With r2SCAN+rVV10, we obtain for the reaction O-H* + MoO2Cl2 → O-MoO2Cl* + HCl at a full inhibitor layer of ethanol (bound by EtOH + OH* → C2H5O* + H2O; 3.4 per nm²) on OH-terminated a-MoO3 (4.1 OH/nm²) as a model for molybdenum native oxide (1.46 nm² surface unit cell) (remark: not checked against measurements; from a constrained structure, not a true saddle; one patch of a glass that a learned potential made) a ΔE‡ relative to the separated reactants of 0.14 eV, a reaction barrier from the adsorbed state of 0.99 eV and a transition-state energy difference between the inhibited and uninhibited surfaces (inhibited − uninhibited, each at its best site) of 0.11 eV. With rev-vdW-DF2//r2SCAN+rVV10, we obtain for the reaction CoCp2 → C10H9Co* + H* (by C-H scission; CoCp2 = bis(cyclopentadienyl)cobalt) at a full inhibitor layer of (dimethylamino)trimethylsilane (bound by SiMe3(NMe2) → SiC5H14N* + ½ H2; 1.9 per nm²) on clean Ru(0001) surface (1.57 nm² surface unit cell) (remark: not checked against measurements; an unconfirmed saddle; its electronic state is in doubt; the inhibitors move aside, over an unknown barrier) a ΔE‡ relative to the separated reactants of 0.06 eV, a reaction barrier from the adsorbed state of 0.63 eV and a transition-state energy difference between the inhibited and uninhibited surfaces (inhibited − uninhibited, each at its best site) of 1.50 eV.